Relaxed structures from a DFT study of these cases:
- H2 adsorbed on amorphous MoO3 with 4.1 OH per nm² (a model of molybdenum's native oxide), carrying the product of Ru(chd)(CO)3 → Ru(chd)(CO)2* + CO
- the reaction Ru(chd)(CO)2* + H2 → Ru(chd)(CO)2(H2) (which leaves the surface) on amorphous MoO3 with 4.1 OH per nm² (a model of molybdenum's native oxide), carrying the product of Ru(chd)(CO)3 → Ru(chd)(CO)2* + CO
- the reaction Ru(chd)(CO)2* + H2 → RuH(CO)2(chd·H)* on amorphous MoO3 with 4.1 OH per nm² (a model of molybdenum's native oxide), carrying the product of Ru(chd)(CO)3 → Ru(chd)(CO)2* + CO
- the reaction Ru(chd)(CO)2* + H2 → RuH(chd)(CO)2* + H* (with that H on an atom that held the fragment) on amorphous MoO3 with 4.1 OH per nm² (a model of molybdenum's native oxide), carrying the product of Ru(chd)(CO)3 → Ru(chd)(CO)2* + CO
- the reaction Ru(chd)(CO)2* + H2 → Ru(chd)(CO)(H2)* + CO on amorphous MoO3 with 4.1 OH per nm² (a model of molybdenum's native oxide), carrying the product of Ru(chd)(CO)3 → Ru(chd)(CO)2* + CO

They can include metastable forms and reference structures, such as a clean host or a free molecule. Learned potentials proposed many of the starting structures, and made any amorphous part.

A slab (C8H14Mo24O77Ru), relaxed in r2SCAN+rVV10 with the first 43 atoms held:
124
Lattice="13 0 0 -6.5 11.2583 0 0 0 30" pbc="T T F"
O -2.151 4.494 6
O -0.95 9.185 7.229
O 8.567 1.091 7.396
Mo -2.117 4.834 7.626
O -1.539 6.527 7.747
O 6.435 5.624 7.984
O 9.152 5.327 8.115
O -0.499 4.087 8.322
O 10.257 3.019 8.43
O 5.813 8.746 8.506
O 2.169 2.164 8.592
O 3.189 4.625 8.637
Mo -1.074 8.255 8.609
O 0.763 7.199 8.722
Mo 8.963 1.84 8.828
O 2.924 8.847 8.979
O 7.749 3.328 9.081
Mo 7.602 5.463 9.164
O -2.623 8.65 9.317
O 4.824 2.537 9.488
Mo 2.947 3.269 9.6
O 0.022 9.267 9.84
O 9.829 0.616 9.915
O -0.38 1.605 9.937
O 7.693 7.056 9.885
Mo 1.635 8.255 9.87
Mo -0.291 3.282 9.985
O -5.095 9.765 10.029
O 7.378 1.193 10.089
Mo 6.277 8.704 10.109
O -2.503 11.09 10.23
Mo 6.331 2.698 10.397
O 1.331 3.843 10.587
O 6.424 4.612 10.554
O -1.199 6.78 10.633
O 5.244 7.024 10.683
O 5.21 9.742 10.908
Mo -3.538 9.984 10.949
O 9.081 5.018 10.977
O -1.529 3.874 11.064
O 2.178 7.141 11.236
O 3.85 4.557 11.278
O 2.118 9.838 11.312
O 3.051 2.058 11.457
Mo 9.031 0.252 11.629
O 9.097 2.449 11.699
Mo 4.905 5.765 11.889
O -2.72 8.585 11.977
O 5.962 2.439 12.05
Mo 9.693 4.038 12.265
Mo -1.511 7.238 12.257
O -4.089 10.898 12.346
O 7.108 8.256 12.387
O 10.332 0.196 12.672
O 7.55 0.527 12.838
O 0.158 7.754 12.762
O -2.138 5.753 12.94
O 0.853 2.02 13.004
Mo 2.771 1.694 13.136
O 6.097 5.133 13.112
O 3.909 6.686 13.075
Mo 1.957 7.116 13.202
O 11.111 3.109 13.509
O 4.535 0.737 13.623
O 8.604 4.384 13.604
O 3.294 3.101 13.897
O 1.5 5.654 13.906
Mo 6.288 1.139 14
Mo 7.066 8.38 14.122
Mo -0.498 2.28 14.242
O -1.878 8.024 14.442
O 2.218 8.293 14.423
O 6.611 2.805 14.611
O 5.657 9.297 14.669
Mo 6.895 4.705 14.836
O -4.502 9.147 14.774
O 2.139 0.76 14.908
O 11.994 0.764 14.944
O 7.152 6.734 14.885
H -2.251 10.735 14.924
H 2.841 9.6 15.006
O 6.59 0.186 15.346
O 3.31 10.405 15.374
O 0.119 3.273 15.485
O -2.466 10.381 15.812
H -0.784 4.697 15.867
O 5.509 4.829 15.894
H 2.364 4.441 15.998
H 8.533 6.858 15.954
Mo -2.449 8.372 16.031
O -1.506 5.33 16.086
O 8.13 4.592 16.209
H 2.961 6.854 16.152
Mo 4.879 10.442 16.29
O -3.587 6.843 16.393
Mo -4.379 11.053 16.414
O 10.318 2.926 16.694
O -6.099 10.653 16.652
Mo 9.954 4.597 16.849
C 2.531 4.919 16.957
O -1.153 8.118 17.049
C 2.844 6.288 17.069
H 10.757 1.444 17.209
O 4.824 9.068 17.247
O -3.808 9.316 17.386
O 10.975 0.506 17.481
O 2.482 0.904 17.621
Ru 4.629 4.939 17.67
H -4.489 8.797 17.826
H 2.535 3.069 18.141
C 2.668 4.144 18.146
H 1.396 7.387 18.142
C 2.437 7.074 18.288
H 3.026 7.989 18.344
C 5.726 3.614 18.464
O 9.932 4.92 18.498
C 5.571 6.316 18.561
O 6.369 2.83 18.995
O 6.113 7.116 19.177
C 3.133 4.873 19.287
C 2.582 6.249 19.575
H 1.615 6.13 20.075
H 3.4 4.285 20.159
H 3.231 6.761 20.288

A slab (C8H16Mo24O77Ru), relaxed in r2SCAN+rVV10 with the first 43 atoms held:
126
Lattice="13 0 0 -6.5 11.2583 0 0 0 30" pbc="T T F"
O -2.151 4.494 6
O -0.95 9.185 7.229
O 8.567 1.091 7.396
Mo -2.117 4.834 7.626
O -1.539 6.527 7.747
O 6.435 5.624 7.984
O 9.152 5.327 8.115
O -0.499 4.087 8.322
O 10.257 3.019 8.43
O 5.813 8.746 8.506
O 2.169 2.164 8.592
O 3.189 4.625 8.637
Mo -1.074 8.255 8.609
O 0.763 7.199 8.722
Mo 8.963 1.84 8.828
O 2.924 8.847 8.979
O 7.749 3.328 9.081
Mo 7.602 5.463 9.164
O -2.623 8.65 9.317
O 4.824 2.537 9.488
Mo 2.947 3.269 9.6
O 0.022 9.267 9.84
O 9.829 0.616 9.915
O -0.38 1.605 9.937
O 7.693 7.056 9.885
Mo 1.635 8.255 9.87
Mo -0.291 3.282 9.985
O -5.095 9.765 10.029
O 7.378 1.193 10.089
Mo 6.277 8.704 10.109
O -2.503 11.09 10.23
Mo 6.331 2.698 10.397
O 1.331 3.843 10.587
O 6.424 4.612 10.554
O -1.199 6.78 10.633
O 5.244 7.024 10.683
O 5.21 9.742 10.908
Mo -3.538 9.984 10.949
O 9.081 5.018 10.977
O -1.529 3.874 11.064
O 2.178 7.141 11.236
O 3.85 4.557 11.278
O 2.118 9.838 11.312
O 3.051 2.044 11.438
Mo 9.044 0.264 11.643
O 9.096 2.431 11.72
Mo 4.911 5.761 11.891
O 5.945 2.424 12.045
O -2.761 8.56 11.97
Mo 9.712 4.042 12.257
Mo -1.517 7.249 12.251
O -4.09 10.89 12.353
O 7.013 8.251 12.486
O 10.331 0.187 12.706
O 7.543 0.501 12.835
O 0.148 7.808 12.75
O 0.845 1.99 12.997
O -2.131 5.771 12.957
Mo 2.778 1.692 13.115
O 6.09 5.123 13.144
O 3.899 6.68 13.069
Mo 1.94 7.187 13.178
O 11.132 3.11 13.521
O 8.613 4.379 13.618
O 4.492 0.748 13.654
O 3.26 3.128 13.858
O 1.478 5.746 13.928
Mo 6.294 1.11 14.001
Mo -0.483 2.276 14.248
Mo 7.014 8.363 14.22
O -1.873 8.096 14.422
O 2.266 8.389 14.363
O 6.731 2.771 14.544
Mo 6.977 4.649 14.805
O -4.527 9.121 14.842
O 2.101 0.789 14.933
O 5.622 9.27 14.859
H -2.292 10.836 14.906
O 12.006 0.776 14.994
O 7.093 6.711 14.96
H 2.888 9.682 14.997
H 3.741 5.691 15.193
O 6.583 0.201 15.383
O 0.156 3.3 15.461
O 3.317 10.425 15.512
H -0.763 4.73 15.782
O -2.493 10.449 15.793
H 8.569 6.867 15.932
O 5.595 4.556 15.978
Mo -2.457 8.449 16.001
O -1.432 5.39 16.078
C 3.216 5.646 16.136
H 3.151 3.455 16.15
O 8.211 4.604 16.243
O -3.548 6.888 16.362
Mo 4.894 10.516 16.408
Mo -4.376 11.113 16.448
H 3.328 7.728 16.511
O 10.426 2.997 16.705
C 2.84 4.348 16.673
O -6.091 10.694 16.739
Mo 10.013 4.664 16.843
C 2.955 6.778 16.866
O -1.16 8.202 17.031
H 10.819 1.587 17.204
H 1.025 7.287 17.372
O -3.781 9.384 17.416
O 11.008 0.647 17.521
O 4.792 9.228 17.495
O 2.503 1.001 17.623
Ru 4.831 5.356 17.658
C 2.072 4.267 17.793
C 6.121 6.701 17.814
H -4.493 8.845 17.78
C 1.87 6.818 17.894
O 6.971 7.442 18.005
H 1.851 3.283 18.196
H 0.353 5.313 18.307
C 1.436 5.443 18.441
O 9.999 5.013 18.494
C 5.999 4.155 18.584
H 2.119 7.512 18.699
H 4.174 6.231 19.046
O 6.686 3.417 19.106
H 4.013 5.429 19.244
H 1.575 5.377 19.526

A slab (C8H16Mo24O77Ru), relaxed in r2SCAN+rVV10 with the first 43 atoms held:
126
Lattice="13 0 0 -6.5 11.2583 0 0 0 30" pbc="T T F"
O -2.151 4.494 6
O -0.95 9.185 7.229
O 8.567 1.091 7.396
Mo -2.117 4.834 7.626
O -1.539 6.527 7.747
O 6.435 5.624 7.984
O 9.152 5.327 8.115
O -0.499 4.087 8.322
O 10.257 3.019 8.43
O 5.813 8.746 8.506
O 2.169 2.164 8.592
O 3.189 4.625 8.637
Mo -1.074 8.255 8.609
O 0.763 7.199 8.722
Mo 8.963 1.84 8.828
O 2.924 8.847 8.979
O 7.749 3.328 9.081
Mo 7.602 5.463 9.164
O -2.623 8.65 9.317
O 4.824 2.537 9.488
Mo 2.947 3.269 9.6
O 0.022 9.267 9.84
O 9.829 0.616 9.915
O -0.38 1.605 9.937
O 7.693 7.056 9.885
Mo 1.635 8.255 9.87
Mo -0.291 3.282 9.985
O -5.095 9.765 10.029
O 7.378 1.193 10.089
Mo 6.277 8.704 10.109
O -2.503 11.09 10.23
Mo 6.331 2.698 10.397
O 1.331 3.843 10.587
O 6.424 4.612 10.554
O -1.199 6.78 10.633
O 5.244 7.024 10.683
O 5.21 9.742 10.908
Mo -3.538 9.984 10.949
O 9.081 5.018 10.977
O -1.529 3.874 11.064
O 2.178 7.141 11.236
O 3.85 4.557 11.278
O 2.118 9.838 11.312
O 3.058 2.053 11.444
Mo 9.042 0.25 11.632
O 9.089 2.448 11.693
Mo 4.909 5.763 11.889
O -2.731 8.573 11.963
O 5.968 2.442 12.054
Mo 9.689 4.036 12.267
Mo -1.51 7.232 12.258
O -4.085 10.893 12.352
O 6.993 8.292 12.476
O 10.331 0.189 12.694
O 7.556 0.525 12.832
O 0.159 7.74 12.759
O -2.137 5.742 12.938
O 0.847 1.973 12.966
Mo 2.772 1.686 13.119
O 6.077 5.115 13.145
O 3.925 6.71 13.067
Mo 2.009 7.265 13.212
O 11.101 3.067 13.478
O 4.535 0.741 13.608
O 8.602 4.377 13.618
O 3.264 3.104 13.884
Mo 6.295 1.134 13.989
Mo -0.494 2.261 14.206
O 1.606 5.955 14.202
Mo 7.006 8.392 14.213
O 2.326 8.65 14.157
O -1.872 8.045 14.393
O 6.625 2.798 14.619
Mo 6.888 4.681 14.84
O -4.532 9.153 14.814
O 2.159 0.771 14.91
O 7.119 6.729 14.925
O 5.626 9.282 14.889
H -2.239 10.747 14.861
O 12.037 0.775 14.994
H 2.914 9.749 15.07
O 6.59 0.192 15.345
O 0.152 3.326 15.374
O 3.353 10.448 15.638
H -0.78 4.751 15.677
O -2.431 10.389 15.756
O -1.492 5.383 15.927
H 8.558 6.878 15.922
H 2.732 4.429 16.019
O 5.504 4.796 15.958
Mo -2.413 8.391 15.992
O 8.153 4.65 16.208
O -3.551 6.864 16.338
Mo -4.312 11.067 16.416
Mo 4.954 10.552 16.476
O 10.368 2.983 16.559
O -6.031 10.715 16.728
Mo 9.998 4.653 16.753
O 2.686 7.745 16.839
O -1.103 8.122 16.99
C 2.684 4.461 17.103
C 3.502 6.975 17.05
H 10.853 1.615 17.185
H 4.239 3.005 17.328
H 0.999 5.815 17.258
O -3.733 9.328 17.378
H 0.682 4.113 17.495
O 11.103 0.718 17.561
O 2.624 0.907 17.607
Ru 4.713 5.62 17.574
O 4.925 9.299 17.596
C 1.395 4.914 17.729
C 3.513 3.624 17.84
H -4.435 8.788 17.765
C 6.229 6.702 17.876
O 7.11 7.39 18.136
O 10.072 4.949 18.409
H 4.086 6.163 19.066
C 3.191 3.294 19.223
C 1.468 5.066 19.246
H 4.632 5.473 19.27
H 1.966 6.014 19.513
H 3.749 2.492 19.69
H 0.46 5.151 19.658
C 2.21 3.934 19.879
H 1.979 3.664 20.904

A slab (C8H16Mo24O77Ru), relaxed in r2SCAN+rVV10 with the first 43 atoms held:
126
Lattice="13 0 0 -6.5 11.2583 0 0 0 30" pbc="T T F"
O -2.151 4.494 6
O -0.95 9.185 7.229
O 8.567 1.091 7.396
Mo -2.117 4.834 7.626
O -1.539 6.527 7.747
O 6.435 5.624 7.984
O 9.152 5.327 8.115
O -0.499 4.087 8.322
O 10.257 3.019 8.43
O 5.813 8.746 8.506
O 2.169 2.164 8.592
O 3.189 4.625 8.637
Mo -1.074 8.255 8.609
O 0.763 7.199 8.722
Mo 8.963 1.84 8.828
O 2.924 8.847 8.979
O 7.749 3.328 9.081
Mo 7.602 5.463 9.164
O -2.623 8.65 9.317
O 4.824 2.537 9.488
Mo 2.947 3.269 9.6
O 0.022 9.267 9.84
O 9.829 0.616 9.915
O -0.38 1.605 9.937
O 7.693 7.056 9.885
Mo 1.635 8.255 9.87
Mo -0.291 3.282 9.985
O -5.095 9.765 10.029
O 7.378 1.193 10.089
Mo 6.277 8.704 10.109
O -2.503 11.09 10.23
Mo 6.331 2.698 10.397
O 1.331 3.843 10.587
O 6.424 4.612 10.554
O -1.199 6.78 10.633
O 5.244 7.024 10.683
O 5.21 9.742 10.908
Mo -3.538 9.984 10.949
O 9.081 5.018 10.977
O -1.529 3.874 11.064
O 2.178 7.141 11.236
O 3.85 4.557 11.278
O 2.118 9.838 11.312
O 3.056 2.056 11.45
Mo 9.039 0.244 11.628
O 9.107 2.46 11.695
Mo 4.901 5.768 11.895
O -2.719 8.581 11.969
O 5.982 2.436 12.054
Mo 9.689 4.042 12.268
Mo -1.512 7.232 12.259
O -4.081 10.899 12.35
O 7.083 8.308 12.413
O 10.344 0.189 12.668
O 0.154 7.737 12.755
O 7.581 0.535 12.85
O -2.144 5.739 12.936
O 0.85 1.993 12.977
Mo 2.777 1.692 13.127
O 6.085 5.131 13.102
O 3.912 6.703 13.087
Mo 1.992 7.199 13.216
O 11.098 3.091 13.504
O 4.542 0.759 13.615
O 8.57 4.393 13.593
O 3.271 3.112 13.888
Mo 6.302 1.151 13.997
O 1.554 5.833 14.106
Mo -0.492 2.268 14.218
Mo 7.06 8.385 14.15
O 2.266 8.522 14.261
O -1.879 8.03 14.419
O 6.586 2.782 14.662
Mo 6.894 4.737 14.847
O -4.522 9.194 14.779
O 5.638 9.216 14.784
O 2.147 0.771 14.911
O 7.258 6.717 14.874
H -2.23 10.744 14.899
O 12.041 0.755 14.958
H 2.879 9.713 15.015
O 6.555 0.148 15.322
O 0.166 3.289 15.415
O 3.347 10.469 15.479
H -0.77 4.727 15.771
O -2.448 10.389 15.786
O 5.561 4.93 15.94
H 8.61 6.85 15.938
O -1.488 5.347 16.024
Mo -2.399 8.378 16.027
H 2.939 4.01 16.201
O 8.242 4.54 16.203
O -3.526 6.865 16.41
Mo 4.913 10.505 16.39
Mo -4.354 11.039 16.399
O 10.472 2.912 16.694
O -6.073 10.632 16.672
Mo 10.004 4.573 16.834
O 2.503 7.417 16.893
O -1.077 8.143 17.015
C 3.383 6.723 17.09
H 10.852 1.566 17.206
H 4.817 2.871 17.293
C 2.989 3.999 17.287
O 4.81 9.183 17.423
O -3.754 9.318 17.379
O 11.069 0.616 17.525
O 2.505 0.88 17.616
H 1.118 5.012 17.664
Ru 4.735 5.5 17.702
H 1.105 3.269 17.756
H -4.445 8.766 17.765
C 4.034 3.313 17.902
C 1.692 4.157 18.027
C 6.173 6.71 18
O 7.03 7.445 18.19
O 9.976 4.913 18.487
H 3.916 5.963 19.106
C 3.934 2.896 19.289
H 4.629 5.483 19.38
C 1.847 4.209 19.548
H 4.708 2.246 19.68
H 2.107 5.232 19.87
H 0.886 4.008 20.026
C 2.894 3.272 20.056
H 2.833 2.938 21.085

A slab (C8H14Mo24O77Ru), relaxed in r2SCAN+rVV10 with the first 43 atoms held:
124
Lattice="13 0 0 -6.5 11.2583 0 0 0 30" pbc="T T F"
O -2.151 4.494 6
O -0.95 9.185 7.229
O 8.567 1.091 7.396
Mo -2.117 4.834 7.626
O -1.539 6.527 7.747
O 6.435 5.624 7.984
O 9.152 5.327 8.115
O -0.499 4.087 8.322
O 10.257 3.019 8.43
O 5.813 8.746 8.506
O 2.169 2.164 8.592
O 3.189 4.625 8.637
Mo -1.074 8.255 8.609
O 0.763 7.199 8.722
Mo 8.963 1.84 8.828
O 2.924 8.847 8.979
O 7.749 3.328 9.081
Mo 7.602 5.463 9.164
O -2.623 8.65 9.317
O 4.824 2.537 9.488
Mo 2.947 3.269 9.6
O 0.022 9.267 9.84
O 9.829 0.616 9.915
O -0.38 1.605 9.937
O 7.693 7.056 9.885
Mo 1.635 8.255 9.87
Mo -0.291 3.282 9.985
O -5.095 9.765 10.029
O 7.378 1.193 10.089
Mo 6.277 8.704 10.109
O -2.503 11.09 10.23
Mo 6.331 2.698 10.397
O 1.331 3.843 10.587
O 6.424 4.612 10.554
O -1.199 6.78 10.633
O 5.244 7.024 10.683
O 5.21 9.742 10.908
Mo -3.538 9.984 10.949
O 9.081 5.018 10.977
O -1.529 3.874 11.064
O 2.178 7.141 11.236
O 3.85 4.557 11.278
O 2.118 9.838 11.312
O 3.05 2.057 11.457
Mo 9.034 0.252 11.63
O 9.099 2.448 11.699
Mo 4.903 5.766 11.892
O -2.727 8.579 11.975
O 5.962 2.439 12.05
Mo 9.696 4.039 12.264
Mo -1.512 7.237 12.257
O -4.087 10.896 12.348
O 7.108 8.257 12.389
O 10.333 0.195 12.675
O 0.154 7.772 12.749
O 7.552 0.528 12.837
O -2.132 5.747 12.94
O 0.851 2.003 13.007
Mo 2.771 1.691 13.136
O 6.091 5.137 13.118
O 3.899 6.683 13.078
Mo 1.948 7.119 13.195
O 11.112 3.099 13.512
O 4.537 0.738 13.622
O 8.605 4.387 13.604
O 3.287 3.102 13.896
O 1.465 5.653 13.873
Mo 6.29 1.14 13.999
Mo 7.075 8.376 14.125
Mo -0.501 2.265 14.244
O -1.874 8.014 14.436
O 2.202 8.288 14.425
O 6.616 2.805 14.609
O 5.664 9.284 14.682
Mo 6.907 4.703 14.84
O -4.494 9.145 14.773
O 2.151 0.758 14.915
O 7.169 6.729 14.886
H -2.241 10.726 14.92
O 11.993 0.751 14.953
H 2.844 9.579 15.023
O 6.592 0.188 15.346
O 3.319 10.375 15.403
O 0.124 3.258 15.485
H 2.38 4.613 15.784
O -2.454 10.371 15.809
H -0.775 4.684 15.853
O 5.519 4.822 15.899
H 8.547 6.848 15.953
Mo -2.435 8.362 16.029
O -1.498 5.317 16.072
O 8.142 4.581 16.214
H 3.094 6.97 16.17
Mo 4.893 10.425 16.308
O -3.573 6.835 16.394
Mo -4.364 11.043 16.416
O 10.332 2.912 16.697
O -6.084 10.645 16.655
Mo 9.97 4.585 16.848
C 2.505 5.006 16.785
C 2.881 6.343 17.029
O -1.134 8.106 17.04
H 10.771 1.429 17.219
O 4.857 9.055 17.273
O -3.79 9.305 17.384
O 10.991 0.493 17.495
O 2.501 0.886 17.629
Ru 4.547 4.861 17.624
H 2.339 3.071 17.809
H -4.469 8.783 17.826
C 2.522 4.133 17.91
H 1.436 7.462 18.089
C 2.437 7.056 18.279
C 5.541 3.441 18.397
O 9.963 4.915 18.495
H 3.086 7.914 18.458
C 5.438 6.163 18.667
O 6.113 2.595 18.913
C 2.939 4.744 19.134
O 5.911 6.937 19.367
C 2.421 6.116 19.494
H 1.404 6.002 19.886
H 3.118 4.076 19.971
H 3.016 6.531 20.31

A slab (C7H16Mo24O76Ru), relaxed in r2SCAN+rVV10 with the first 43 atoms held:
124
Lattice="13 0 0 -6.5 11.2583 0 0 0 30" pbc="T T F"
O -2.15 4.494 6
O -0.95 9.185 7.229
O 8.567 1.091 7.396
Mo -2.117 4.834 7.626
O -1.539 6.527 7.747
O 6.435 5.624 7.984
O 9.152 5.327 8.115
O -0.499 4.086 8.322
O 10.257 3.019 8.43
O 5.812 8.746 8.506
O 2.169 2.164 8.592
O 3.189 4.625 8.637
Mo -1.074 8.255 8.609
O 0.763 7.199 8.722
Mo 8.962 1.84 8.828
O 2.924 8.847 8.979
O 7.749 3.328 9.081
Mo 7.602 5.463 9.164
O -2.623 8.65 9.317
O 4.824 2.537 9.488
Mo 2.947 3.269 9.6
O 0.022 9.267 9.84
O 9.829 0.616 9.915
O -0.38 1.605 9.937
O 7.693 7.056 9.885
Mo 1.635 8.255 9.87
Mo -0.29 3.282 9.985
O -5.095 9.765 10.029
O 7.378 1.193 10.089
Mo 6.277 8.704 10.109
O -2.503 11.09 10.23
Mo 6.331 2.698 10.397
O 1.331 3.843 10.587
O 6.424 4.612 10.554
O -1.199 6.78 10.633
O 5.244 7.024 10.683
O 5.21 9.742 10.908
Mo -3.538 9.984 10.949
O 9.081 5.018 10.977
O -1.529 3.874 11.064
O 2.178 7.141 11.236
O 3.85 4.557 11.278
O 2.118 9.838 11.312
O 3.049 2.055 11.454
Mo 9.036 0.25 11.628
O 9.102 2.451 11.699
Mo 4.898 5.767 11.896
O -2.726 8.578 11.975
O 5.966 2.44 12.052
Mo 9.697 4.041 12.264
Mo -1.51 7.237 12.256
O -4.085 10.897 12.349
O 7.117 8.263 12.389
O 10.332 0.192 12.676
O 0.153 7.78 12.74
O 7.553 0.526 12.833
O -2.127 5.743 12.938
O 0.852 2.002 13.008
Mo 2.772 1.693 13.133
O 6.069 5.14 13.131
O 3.889 6.688 13.082
Mo 1.945 7.111 13.196
O 11.111 3.091 13.512
O 4.545 0.74 13.616
O 8.607 4.388 13.603
O 1.441 5.64 13.847
O 3.293 3.103 13.89
Mo 6.294 1.144 13.994
Mo 7.088 8.374 14.126
Mo -0.505 2.253 14.243
O -1.87 8.008 14.436
O 2.179 8.269 14.442
O 6.621 2.805 14.613
O 5.677 9.275 14.691
Mo 6.917 4.704 14.848
O -4.483 9.148 14.774
O 11.988 0.734 14.944
O 2.166 0.761 14.911
O 7.19 6.725 14.88
H -2.231 10.721 14.912
H 2.842 9.539 15.053
O 6.595 0.189 15.339
O 3.325 10.332 15.433
O 0.116 3.238 15.49
H 2.284 4.607 15.742
O -2.44 10.371 15.803
H -0.771 4.682 15.851
O 5.542 4.819 15.921
H 8.56 6.849 15.964
Mo -2.424 8.362 16.03
O -1.494 5.315 16.066
H 3.247 6.912 16.118
O 8.155 4.589 16.23
Mo 4.909 10.418 16.315
O -3.562 6.84 16.407
Mo -4.346 11.05 16.415
O 10.336 2.908 16.702
C 2.474 4.997 16.733
O -6.065 10.665 16.654
Mo 9.979 4.582 16.854
C 2.989 6.309 16.983
O -1.12 8.109 17.037
H 10.78 1.428 17.214
O 4.916 9.06 17.297
O -3.775 9.312 17.385
O 11.003 0.493 17.493
O 2.531 0.895 17.624
Ru 4.489 4.841 17.561
H 2.212 3.104 17.79
H -4.455 8.791 17.825
C 2.448 4.158 17.87
H 4.978 3.15 17.976
H 1.505 7.487 17.952
C 2.492 7.075 18.19
H 5.612 3.613 18.274
H 3.152 7.923 18.37
O 9.983 4.913 18.503
C 5.478 6.025 18.667
C 2.915 4.77 19.081
C 2.431 6.163 19.424
O 5.965 6.777 19.383
H 1.409 6.092 19.811
H 3.076 4.106 19.926
H 3.039 6.57 20.234

A slab (C8H16Mo24O77Ru, net moment 2 μB), relaxed in r2SCAN+rVV10 with the first 43 atoms held:
126
Lattice="13 0 0 -6.5 11.2583 0 0 0 30" pbc="T T F"
O -2.15 4.494 6
O -0.95 9.185 7.228
O 8.567 1.091 7.396
Mo -2.117 4.834 7.626
O -1.539 6.527 7.747
O 6.435 5.624 7.984
O 9.152 5.327 8.115
O -0.499 4.086 8.322
O 10.257 3.019 8.43
O 5.812 8.746 8.506
O 2.169 2.164 8.592
O 3.189 4.625 8.637
Mo -1.074 8.255 8.609
O 0.763 7.199 8.722
Mo 8.962 1.84 8.828
O 2.924 8.847 8.979
O 7.749 3.328 9.081
Mo 7.602 5.463 9.164
O -2.623 8.65 9.317
O 4.824 2.537 9.488
Mo 2.947 3.269 9.6
O 0.022 9.267 9.84
O 9.829 0.616 9.915
O -0.38 1.605 9.936
O 7.693 7.056 9.885
Mo 1.635 8.255 9.87
Mo -0.29 3.282 9.985
O -5.095 9.765 10.029
O 7.378 1.193 10.089
Mo 6.277 8.704 10.109
O -2.503 11.09 10.23
Mo 6.331 2.698 10.397
O 1.331 3.843 10.587
O 6.424 4.612 10.554
O -1.199 6.78 10.633
O 5.244 7.024 10.683
O 5.21 9.742 10.908
Mo -3.538 9.984 10.949
O 9.081 5.018 10.977
O -1.529 3.874 11.064
O 2.178 7.141 11.236
O 3.85 4.557 11.278
O 2.118 9.838 11.312
O 3.053 2.053 11.457
Mo 9.033 0.248 11.627
O 9.1 2.456 11.695
Mo 4.902 5.769 11.894
O -2.716 8.584 11.979
O 5.973 2.433 12.053
Mo 9.683 4.041 12.27
Mo -1.511 7.233 12.256
O 7.147 8.294 12.393
O -4.082 10.897 12.351
O 10.34 0.194 12.665
O 7.572 0.526 12.845
O 0.151 7.755 12.76
O -2.132 5.741 12.939
O 0.85 1.982 13.002
Mo 2.783 1.688 13.132
O 6.135 5.188 13.058
O 3.889 6.676 13.104
Mo 1.958 7.102 13.204
O 11.107 3.073 13.504
O 4.533 0.767 13.636
O 8.6 4.386 13.606
O 3.26 3.117 13.891
O 1.463 5.64 13.885
Mo 6.304 1.15 14.003
Mo 7.095 8.384 14.128
Mo -0.509 2.233 14.227
O 2.192 8.269 14.445
O -1.895 8.02 14.462
O 6.626 2.769 14.654
O 5.663 9.245 14.692
O -4.494 9.179 14.791
O 11.989 0.709 14.933
O 2.14 0.767 14.924
Mo 6.824 4.763 14.873
O 7.225 6.737 14.906
H 2.838 9.556 15.008
H -2.223 10.748 14.962
O 6.562 0.131 15.316
O 3.316 10.35 15.399
O 0.102 3.227 15.475
H 2.814 4.34 15.737
O 5.36 4.873 15.7
H -0.881 4.64 15.777
O -2.464 10.39 15.841
H 3.481 6.772 16.022
H 8.549 6.856 15.987
O -1.576 5.278 16.051
Mo -2.447 8.372 16.055
O 8.13 4.558 16.268
Mo 4.885 10.43 16.304
Mo -4.374 11.065 16.427
O -3.581 6.871 16.452
C 2.507 4.893 16.616
O 10.328 2.86 16.734
O -6.094 10.652 16.664
C 2.88 6.276 16.774
Mo 9.904 4.53 16.868
O -1.14 8.118 17.068
H 10.739 1.453 17.195
O 4.847 9.057 17.284
O -3.807 9.333 17.413
O 10.973 0.501 17.471
O 2.476 0.935 17.628
H 1.815 3.185 17.673
C 1.918 4.264 17.71
H -4.507 8.788 17.79
C 2.611 6.876 18.002
O 5.507 2.33 18.125
Ru 4.106 5.06 18.131
C 4.992 3.343 18.161
H 0.008 4.93 18.243
H 3.053 7.848 18.191
C 5.719 6.078 18.394
O 9.918 4.879 18.52
O 6.669 6.702 18.488
H 0.59 7.132 18.468
C 1.021 5.009 18.656
C 1.408 6.49 18.816
H 0.986 4.5 19.621
H 3.542 4.61 19.781
H 3.79 5.404 19.869
H 1.568 6.746 19.864
